Computed values

Calculations on substitutional Ga on the Al site at the (111) intrinsic stacking fault in AlSb in F-43m, #216 (charge 0, relative to its site in the bulk) with PBEsol on rescaled r²SCAN geometries (VASP) (remark: not checked against measurements) yield a relative energy of the site with local hexagonal stacking 0.5 Å from the fault midplane on the cation-face side of 0.010 eV and a site energy at 3.1 Å from the fault center toward the anion face (hexagonal stacking) of 0.004 eV. With PBEsol + Landauer transport, we obtain for H at an interstitial site of the Σ9(221)[1-10] STGB in NiAl with the CsCl structure (4.06 solute atoms per nm²) (remark: the same calculation in r2SCAN missed its lab check on pure metals' clean boundaries; a lower structure may exist; may not be converged) an increase in resistance-area product over the clean boundary of 0.020 fΩ m², a specific resistance (resistance × area) of 1.08 fΩ m², a mean electron reflection probability of 53.6 % and a Landauer G/A of 0.4942 ×10¹⁵ S/m². With optB86b-vdW on r²SCAN geometries, we obtain for titanium diffusing by the vacancy mechanism in WSi2 in I4/mmm, #139 (on W's site, paired with a vacancy of W) (remark: the same calculation in r2SCAN missed its lab check; may not be converged with the cell's size; an upper bound) an activation energy of diffusion at a fixed vacancy concentration of 6.40 eV. With r²SCAN + harmonic transition-state theory, we obtain for missing O atom near the interface of amorphous HfO2 with amorphous InGa3Zn2O8 (2.5 Å into the amorphous InGa3Zn2O8 from interface 1, total charge +2, reaction: H in the O vacancy + H on a nearby anion → the vacancy + H2) (remark: one path at one site in one model; only H's modes are counted; no tunnelling; not checked against measurements) a factor by which the forward reaction is faster with hydrogen than with deuterium at 125 °C of 3.1, a factor by which the forward reaction is faster with hydrogen than with deuterium at 400 °C of 2.2, a deuterium kinetic isotope effect (k_H/k_D) for the backward reaction at 125 °C of 2.0 and a deuterium kinetic isotope effect (k_H/k_D) for the backward reaction at 400 °C of 1.9. Calculations on NH3 on pristine freestanding graphene (coverage 0.77 per nm², intact) with RPA@PBEsol//r²SCAN+rVV10 yield an adsorption energy, defined as E(adsorbate/surface) − E(surface) − E(free adsorbate) of -0.11 eV. With ωB97M-V/C-PCM//B3LYP-D4 with no outer waters and a literature proton hydration energy, we obtain for the ionization of the monoanion [MoO3(H3SiO4)]⁻ to the dianion [MoO3(H2SiO4)]²⁻ and H⁺ in aqueous media (ligand, in any protonation state: silicate) (remark: the same calculation in ωB97M-V/SMD missed its lab check) a −log₁₀ K_a (T = 25 °C) of 16.4. Calculations on an In atom (bonded to 6 O; 3.20 Å from the defect) at an O vacancy holding one H (charge +1; as H on metal; the missing O was bonded to 1 In and 2 Zn; nearest metals Zn at 1.8 Å, In at 2.2 Å, Zn at 2.3 Å, In at 2.8 Å and Ga at 3.1 Å) in melt-quenched amorphous InGaZnO4 (quench rate 270 K/ps) with r²SCAN (remark: such values missed their lab check, which had only other elements; a learned potential made the glass; includes a lasting rearrangement of the glass) yield a quadrupole coupling constant C_Q of ¹¹⁵In of -111 MHz and an asymmetry parameter η of the electric field gradient tensor of 0.79. Calculations on the third transition state in the aqueous cleavage of the Si-O bond of SiF3-OSiH3 (a cluster model of SiO2) by F⁻ with NH4⁺ (3 further explicit waters, etchant at 1 mol/L, its parts already together, associative path; at this point: 3 H transfers) with B3LYP-D4/C-PCM yield a d(Si–O) for the bond to the leaving group of 1.793 angstrom and an imaginary-mode frequency ν_i (magnitude) of 622 cm^-1. With optB88-vdW//PBE0-D3(BJ), we obtain for the gas-phase reaction tmeda → 2 CH3N(CH2)CH3 (tmeda: tetramethylethylenediamine) (remark: not checked against measurements) an enthalpy change for the reaction at 298 K of 267.8 kJ/mol. Calculations on Y vacancy in Al2Y in Fd-3m with PBEsol + dilute-defect thermodynamics (remark: not checked against measurements) yield a low-T effective defect formation energy, E_f^eff, for the on-stoichiometry crystal of 1.90 eV. Calculations on the Pt_Si–O_i center in diamond cubic Si in Fd-3m, #227 (charge -1, spin 1/2, about Cs symmetry, nucleus: Si with 1 Pt at 2.29 Å and 3 Si at 2.32 to 2.40 Å, 2.29 Å from the atom with the most spin) with PBEsol on HSE06 geometries (remark: not a gapped ground state in this method; sensitive to the k-mesh; rough, as it's sensitive to the k-mesh; the isotropic part lacks core polarization) yield a ²⁹Si isotropic hf coupling (A_xx + A_yy + A_zz)/3 of 6.15 MHz and an anisotropic ²⁹Si hyperfine constant b (A∥ = a + 2b) of -0.19 MHz. Calculations on a Zn atom (bonded to 4 O at 1.94 to 2.07 Å) in amorphous In-Ga-Zn oxide (In:Ga:Zn = 5:1:6) (defect-free, quenched sample 4) with r²SCAN (remark: such values missed their lab check; a learned potential made the glass) yield a nuclear quadrupole coupling constant C_Q of ⁶⁷Zn of -23.8 MHz and an asymmetry parameter η of the electric field gradient tensor of 0.43. With RPBE, we obtain for a 2-atom Ti cluster on Ir(111) (lowest form found, unreacted with the surface) (remark: the same calculation in r2SCAN+rVV10 missed its lab check) an E_b = [n E_adatom/slab − E_cluster/slab − (n − 1) E_slab]/n of -0.20 eV, a dissociation energy for loss of one atom as an isolated adatom of -0.41 eV, an energy per atom above the bulk-metal reference of -1.08 eV and a binding energy per atom relative to free atoms (positive = bound) of 5.89 eV. With B2GP-PLYP-D3(BJ)//ωB97X-D3(BJ), we obtain for the gas-phase bond fission of PI2 yielding PI + I (remark: not checked against measurements) a bond dissociation energy D_0 of 2.01 eV. With ωB97M-V//ωB97X-D3(BJ), we obtain for gaseous CoCp2 (name: bis(cyclopentadienyl)cobalt) (remark: a ground state's spin is unsure) an E(cation, optimized) − E(cation, neutral geometry) of -0.30 eV and an energy of the relaxed anion relative to the anion at the neutral geometry of -0.45 eV. With RPBE//rev-vdW-DF2, we obtain for SiHCl2* → SiHCl* + Cl* on the Si-terminated NiSi2(111) surface a barrier height from the adsorbed reactant to the transition state of 0.85 eV. Calculations on an O vacancy near the interface of HfSiO4 on Si(001) (0.4 Å into the amorphous HfSiO4 from interface 1, the upper (001) face of Si against HfSiO4, total charge +1, reaction: H in the O vacancy → the vacancy + H on a nearby anion) with HSE06 + transition-state theory with a kT/h prefactor (remark: one path at one site in one model; not checked against measurements) yield a log10(k_forward [s⁻¹]), ZPE included, at 125 °C of -10.3 and a log10(k_forward [s⁻¹]), ZPE included, at 400 °C of -0.6. Calculations on a C atom (in C5HF6O2; bonded to H and 2 C) of reacted hexafluoroacetylacetone (enol) (split into C5HF6O2 (on Zr) and H (on O)) on clean monoclinic ZrO2(-111) surface (coverage 0.75 per nm²) with PBEsol ΔSCF on r²SCAN+rVV10 geometries (remark: not checked against measurements; other products may be lower) yield a C 1s core-level shift (CLS) referenced to C bonded to H and 2 C atoms in gas-phase hexafluoroacetylacetone (Hhfac) of -1.50 eV. With r²SCAN+rVV10, we obtain for the reaction Cl* + H* → HCl(g) (recombinative desorption) at the two atoms of one dimer (Ge-Cl and Ge-H) on otherwise H-covered Si(001)-2×1, with its top three layers of Ge (2.36 nm² cell) a ZPE correction to E_a of -0.07 eV and a change in zero-point energy on reaction to the separated products of -0.06 eV. Calculations on the EI fragmentation NiCl(NH2) + e⁻ → [NH2]⁺ + NiCl + 2e⁻ (gas phase) with B2GP-PLYP-D3(BJ)//ωB97X-D3(BJ) (remark: not checked against measurements; spin-contaminated; an electronic state is unsure) yield an E_th (thermochemical, 0 K) of 14.69 eV. With ωB97M-V/SMD//B3LYP-D4, we obtain for HF2⁻-induced splitting of the Ti–N bond in the oxidized titanium nitride surface model Ti(OH)3-NH2 under aqueous conditions (3 further explicit waters, etchant at 1 mol/L, a path on which the metal first binds the new group) (remark: this method missed its lab check; the metal has fewer neighbors than in many solids, so may react far more easily than its film; the metal may hold too few waters; ωB97M-V's barriers on metals are below measured ones) an electronic part (gas phase) of the Gibbs activation barrier at 25 °C of 33.7 kJ/mol, an implicit-solvent correction to the activation free energy at 25 °C of 2.4 kJ/mol, a zero-point energy contribution to the Gibbs free energy of activation at 25 °C of -7.7 kJ/mol, a thermal correction to ΔH‡ at 25 °C (ZPE not included) of 1.1 kJ/mol and an entropic barrier −TΔS‡ at 25 °C of -3.5 kJ/mol. With r²SCAN+rVV10//rev-vdW-DF2, we obtain for a single O atom bound to the Ru(0001) slab already carrying 1.3 C2H5C5H4 fragments per nm² (1.59 nm² cell) (remark: the same calculation in rev-vdW-DF2 missed its lab check on clean surfaces; the clean surface's cell may differ in width) an adsorption energy penalty vs. the clean surface (positive = weaker binding) of -0.05 eV. With ωB97M-V//ωB97X-D3(BJ), we obtain for the gas-phase dissociation RuH2F2⁺ (rearranged) → RuH2F + F⁺ (remark: not checked against measurements; a species has a lower, rearranged form) a ΔE of dissociation at 0 K of 13.14 eV. With r²SCAN, we obtain for an O atom (bonded to 1 In and 3 Zn; 3.37 Å from the defect) at interstitial H (charge -1; as H on metal; nearest metals Zn at 1.7 Å, In at 1.9 Å, Ga at 2.9 Å, Zn at 3.4 Å and Zn at 3.5 Å) in a-In–Ga–Zn–O with cation ratio In:Ga:Zn = 1:1:2 (remark: such values missed their lab check; a learned potential made the glass; usually not the lowest form at this charge) a ¹⁷O quadrupolar coupling constant C_Q of -3.62 MHz and an asymmetry parameter η of the electric field gradient tensor of 0.88. Calculations on missing O atom near the interface of amorphous SiO2 with amorphous InGaZnO4 (5.4 Å into the amorphous InGaZnO4 from interface 1, at a site bonded to 2 Ga + 1 In + 1 Zn) with TASK (remark: one site in one model; shallow levels aren't counted; a lower structure may be missing) yield a stable charge state at the a-InGaZnO4 VBM of 2 e and a q at E_F = E_CBM of amorphous InGaZnO4 of 0.00 e. With r²SCAN+rVV10, we obtain for wurtzite AlN with 12.5% Mg and 4.17% W on the cation sublattice (stress-free, one quasi-random Al40Mg6W2N48 cell, single domain) (remark: this method missed its lab check) a piezoelectric coefficient d33 of 8.7 pm/V, a piezoelectric coefficient d31 of -3.2 pm/V, a piezoelectric coefficient d15 of -2.5 pm/V and an effective piezoelectric coefficient d33,f of a clamped film along c of 6.32 pm/V. Calculations on antipolar Pbca HfO2 co-doped with 12.5% Y and 6.25% Ge on the cation sublattice and charge-compensated by 3.12% vacancies on the O sublattice (stress-free, one quasi-random Hf26Y4Ge2O62 cell) with HSE06 on r²SCAN+rVV10 geometries (remark: not checked against measurements) yield an energy relative to the polar o-phase (Pca2_1) of 4.2 meV per formula unit. Calculations on a regular Si-O bond near the interface of SiO2 on the polar faces of GaN (1.3 Å into the amorphous SiO2 from interface 1, the Ga face, (0001), of GaN against SiO2, total charge 0, reaction: among the atoms of Si-O + H2, a step that breaks Ga-O and H-H and forms Ga-H and O-H) with r²SCAN+rVV10 (remark: one path at one site in one model; a more direct path may be much lower; not checked against measurements) yield a transition-state energy relative to the isolated neutral site and gas-phase H2 of 2.52 eV. Calculations on the aqueous conversion of [Zn(NO3)(OH)(H2O)3] (distorted octahedral, singlet, ligand bound by 2 O) to [Zn(NO3)(OH)(H2O)2] (tetrahedral, singlet, ligand bound by 1 O) (balanced by liquid water; ligand, in any protonation state: nitrate) with LC-ωPBE-D3(BJ)/SMD//B3LYP-D4 with no outer waters (remark: not checked against measurements) yield a standard Gibbs energy change at 25 °C of -13.1 kJ/mol. Calculations on OC(O)C(O)CC(O)O adsorbed on Cu(111) with rev-vdW-DF2 yield a nearest surface Cu distance from adsorbate O of 2.01 angstrom, a nearest surface Cu distance from adsorbate C of 1.97 angstrom, a longest oxygen-carbon bond length in the adsorbate of 1.39 angstrom and a max. C-C bond length (adsorbate) of 1.54 angstrom. Calculations on the V_Al–H_i center in 2H-AlN (charge +1, spin 3/2, about Cs symmetry, nucleus: Al with 4 N at 1.87 to 1.90 Å, 1.9 Å from the atom with the most spin, mean of 2 alike) with PBEsol on HSE06 geometries (remark: a state with opposed spins is lower; the ground state is unsure; the isotropic part lacks core polarization) yield a ²⁷Al isotropic hyperfine coupling constant of -7.75 MHz and an axial part b of the aluminum-27 hyperfine interaction (A∥ = A_iso + 2b) of 0.40 MHz. With RPBE//rev-vdW-DF2, we obtain for the surface reaction CHCO_ads → CH_ads + CO_ads over Co(0001) a barrier height from the adsorbed reactant to the transition state of 0.37 eV.